## TiSSe, sheet, on the lattice of MoSSe
HSE06 results
remark: doubtful: this k-mesh is coarse for a metal
work function: 5.06 eV

## wurtzite beryllium telluride (#186)
r²SCAN results
shear modulus (Hill average): 42.24 GPa
Young's modulus (Hill average): 102.5 GPa
elastic constant C11: 120.7 GPa
elastic constant C12: 34.26 GPa
elastic constant C13: 21.33 GPa

## CSiSn2 (#187)
rev-vdW-DF2 results
density: 4.732 g/cm³
mean distance to the nearest neighbour: 2.618 Å
lattice constant a: 4.534 Å
lattice constant c: 5.469 Å
mean distance from the Sn site to its 3 nearest neighbours: 2.618 Å

## PbB2GeO6 (R-3)
PBEsol results
volume: 11.0 Å³/atom

## Sc3InAl2N6 (C2), -3% uniaxial strain along [001], other dimensions held
PBE0 results
calculated smallest direct gap: 3.647 eV

## YScTa2O8 (P2), +1.6% biaxial strain in the (001) plane
PBEsol results
lattice constant a: 5.040 Å
lattice constant b: 5.741 Å
lattice constant c: 5.112 Å
density: 7.010 g/cm³
mean distance to the nearest neighbour: 1.970 Å
shortest distance from Ta to its first shell of neighbours: 1.897 Å

## PbSnTe2 (#123)
PET-OMat-S (machine-learned potential) results
elastic constant C44: 9.94 GPa
Poisson's ratio (Hill average): 0.283
longitudinal speed of sound in a polycrystal: 3.006 km/s
transverse speed of sound in a polycrystal: 1.654 km/s
elastic Debye temperature: 168.9 K
experiment: Pb0.50Sn0.50Te (alloy, NaCl structure, Fm-3m): Debye temperature = 181.7 K (from elastic constants, from room-temperature elastic constants)

## α-platinic oxide (#164)
PBE+D3(BJ) results
lowest optical phonon at the zone centre (negative if imaginary): 499.5 cm⁻¹
mean electronic relative permittivity: 8.566